DFT results

## AlMgY (space group P-62m, No. 189), relaxed using the r2SCAN functional
r2SCAN + Boltzmann transport with a constant mean free path results
remark: this method missed its lab check; the mean Hall coefficient's sign depends on the scattering that is assumed; so anisotropic that a polycrystal's value can lie far from the mean
low-field Hall coefficient R0 for H ∥ a at T = 295 K: -37.8 ×10⁻¹⁰ m³/C
ordinary part of the weak-field Hall coefficient at 295 K for H//c (RH < 0 if electron-like): -6.82 ×10⁻¹⁰ m³/C
directionally averaged low-field Hall coefficient R0 at T = 295 K: -27.5 ×10⁻¹⁰ m³/C

## Al4Pt13Y6 (space group Im-3m, No. 229), relaxed using the r2SCAN functional
PBEsol + Boltzmann transport with a constant relaxation time results
remark: the same calculation in r2SCAN missed its lab check on Hall coefficients for a constant mean free path
ordinary Hall coefficient R0 in the weak-field limit at 295 K (negative for electron-like carriers): 1.61 ×10⁻¹⁰ m³/C

## L12 Pt3Zr (space group Pm-3m, No. 221)
r2SCAN + Boltzmann transport with electron-phonon scattering results
remark: this method missed its lab check on Hall coefficients for a constant mean free path
ordinary Hall coefficient R0 in the weak-field limit at 295 K (negative for electron-like carriers): 36.0 ×10⁻¹⁰ m³/C
295 K carrier Hall mobility (phonon scattering only): 330 cm2/V·s

## LuAuAl (space group P-62m), r2SCAN structure
r2SCAN + Boltzmann transport with a constant relaxation time results
remark: this method missed its lab check on Hall coefficients for a constant mean free path; so anisotropic that a polycrystal's value can lie far from the mean
low-field Hall coefficient R0 for H ∥ a at T = 295 K: 3.76 ×10⁻¹⁰ m³/C
ordinary part of the weak-field Hall coefficient at 295 K for H//c (RH < 0 if electron-like): 12.5 ×10⁻¹⁰ m³/C
directionally averaged low-field Hall coefficient R0 at T = 295 K: 6.67 ×10⁻¹⁰ m³/C